Tetrakis(dimethylamido)hafnium adsorbed on a full inhibitor layer of hexafluoroacetylacetone (enol) (bound by Hhfac + NH2* → C5HO2F6* + NH3; 1.7 per nm²) on a-Si3N4 with 4.3 NH2/nm² and 4.3 NH/nm² (supercell area of 1.16 nm²) was studied in rev-vdW-DF2//r²SCAN+rVV10 (remark: not checked against measurements; one patch of a glass that a learned potential made; the slab has a lower form), where its non-dissociative adsorption energy (negative if bound) equals -0.57 eV. a freestanding (11-20)-oriented film of wurtzite ZnO (P63mc, 10 cation layers thick) (double-sided HCl adsorption, 1 per side per 29 Å² cell) was studied in LDA on r²SCAN+rVV10 geometries (remark: not checked against measurements; sensitive to the arrangement of H), where its abs(E_vac(top face) − E_vac(bottom face)) equals 0.00 eV.